* Na4Fe3AlO8 [#1]: r2SCAN+U 3d-projected electron count per Fe site in the occupied bands 5.7, barycentre of the filled part of the Fe 3d band referenced to the valence band edge E_v -4.62 eV, 3p-projected electron count per Al site in the occupied bands 0.7, barycentre of the filled part of the Al 3p band referenced to the valence band edge E_v -2.90 eV, 2p-projected electron count per O site in the occupied bands 5.2, barycentre of the filled part of the O 2p band referenced to the valence band edge E_v -2.00 eV
* PaFeH6 [R-3m]: r2SCAN 6d-projected electron count per Pa site in the occupied bands 2.5, barycentre of the filled part of the Pa 6d band referenced to the valence band edge E_v -5.32 eV, 5f-projected electron count per Pa site in the occupied bands 1.9, barycentre of the filled part of the Pa 5f band referenced to the valence band edge E_v -1.54 eV, 3d-projected electron count per Fe site in the occupied bands 7.0, barycentre of the filled part of the Fe 3d band referenced to the valence band edge E_v -2.44 eV
* MgTi2CoIr2Al2 [#115]: r2SCAN 3p-projected electron count per Al site in the occupied bands 2.7, barycentre of the filled part of the Al 3p band referenced to the Fermi energy -3.48 eV
* Ti2Al4C5 [R-3m]: r2SCAN 3d-projected electron count per Ti site in the occupied bands 2.6, barycentre of the filled part of the Ti 3d band referenced to the Fermi energy -3.20 eV, 3p-projected electron count per Al site in the occupied bands 1.5, 2p-projected electron count per C site in the occupied bands 3.7, barycentre of the filled part of the C 2p band referenced to the Fermi energy -2.99 eV
* Cs2TeO2F4 [C2/m]: r2SCAN 5p-projected electron count per Cs site in the occupied bands 6.0, barycentre of the filled part of the Cs 5p band referenced to the valence band edge E_v -5.74 eV, 5s-projected electron count per Te site in the occupied bands 0.7, barycentre of the filled part of the Te 5s band referenced to the valence band edge E_v -9.10 eV, 5p-projected electron count per Te site in the occupied bands 1.2, barycentre of the filled part of the Te 5p band referenced to the valence band edge E_v -5.32 eV
* NpO2(SeO3) [#11]: r2SCAN+rVV10 2p-projected electron count per O site in the occupied bands 4.5, barycentre of the filled part of the O 2p band referenced to the valence band edge E_v -3.16 eV
* RbV2MoO8 [#2]: r2SCAN+U 2p-projected electron count per O site in the occupied bands 4.8, barycentre of the filled part of the O 2p band referenced to the valence band edge E_v -3.38 eV
* TiPd4Cu5 [#2]: r2SCAN 3d-projected electron count per Ti site in the occupied bands 2.7, barycentre of the filled part of the Ti 3d band referenced to the Fermi energy -2.82 eV, 4d-projected electron count per Pd site in the occupied bands 9.4, barycentre of the filled part of the Pd 4d band referenced to the Fermi energy -3.36 eV, 3d-projected electron count per Cu site in the occupied bands 9.8, barycentre of the filled part of the Cu 3d band referenced to the Fermi energy -2.69 eV